Computed values

| Compound | Space group | Method | Result |
|---|---|---|---|
| TmBi2S4Br | P4/mmm | PBEsol | ρ 6.546 g/cm³; mean nearest-neighbor separation 2.820 angstrom; a 4.566 angstrom; c-axis length 9.676 angstrom; mean distance between the sulfur site and the 4 closest atoms 2.742 angstrom |
| Ga3In2As4Sb | Cm | r²SCAN | ρ 5.471 g/cm³; mean nearest-neighbor separation 2.511 angstrom; a 13.84 angstrom; unit cell dimension b 4.196 angstrom; c-axis length 10.29 angstrom; conventional unit cell angle β 119.0 deg |
| In4AuAs5 | Imm2 | r²SCAN | ρ 6.193 g/cm³; mean nearest-neighbor separation 2.591 angstrom; a 4.309 angstrom; unit cell dimension b 21.43 angstrom; c-axis length 5.987 angstrom; As–neighbour distance averaged over the 4 closest atoms 2.621 angstrom |
| BaCa2Ta2O8 | R3m | r²SCAN | ρ 5.763 g/cm³; mean nearest-neighbor separation 1.964 angstrom; a 5.980 angstrom; c-axis length 19.74 angstrom; Ba–neighbour distance averaged over the 4 closest atoms 2.511 angstrom; Ca–neighbour distance averaged over the 4 closest atoms 2.450 angstrom |